According to DFT-r2SCAN, the Σ3 [1$\bar{1}$0] symmetric tilt boundary on (111) planes in RhAl with the CsCl structure (extension normal to the interface at 0 K, in-plane cell vectors frozen, 28-site bicrystal, minimum width 4.2 Å, interfaces 12 Å apart, 450 eV kinetic energy cutoff, strain relative to the solute-free bicrystal length, tensile stress positive) has a normal stress σ at a strain of 12% of 17.3 GPa.

At the DD-PBE0 level, O interstitial in 1:3:2 (In:Ga:Zn) amorphous In-Ga-Zn oxide (Fermi energy at E$_C$, chemical potential set by ½O$_2$) (remark: a learned potential made the glass; not checked against measurements, and a related check on crystals missed) shows a formation energy standard deviation among defect sites, charge -2 of 0.40 eV.

At the LC-ωPBE + transition-state theory with a kT/h prefactor level, V_O near the a-Al$_2$O$_3$/a-SiO$_2$ interface (6.1 Å into the amorphous SiO2 from interface 1, total charge 0, reaction: among the atoms of Si-Si + a free H atom, a step that forms Si-H) (remark: one path at one site in one model; a more direct path may be much lower; not checked against measurements) shows a log10 of the backward rate constant in s⁻¹, including ZPE correction, at 125 °C of -29.9 and a log10 of the backward rate constant in s⁻¹, including ZPE correction, at 400 °C of -12.2.

According to PBEsol on HSE06 geometries, the N$_{\mathrm{O}}$–V$_{\mathrm{Al}}$ center in theta-Al$_2$O$_3$ (charge 0, spin 1, on the Al site with 4 O at a mean 1.77 Å and the O site with 3 Al at a mean 1.83 Å, about Cs symmetry, nucleus: Al with 6 O at 1.89 to 1.98 Å, part of the defect, 3.75 Å from the atom with the most spin) (remark: the isotropic part lacks core polarization) has an isotropic ²⁷Al HFCC of -0.10 MHz and a ²⁷Al dipolar hyperfine coupling b (A$_∥$ = a$_{iso}$ + 2b) of 0.35 MHz.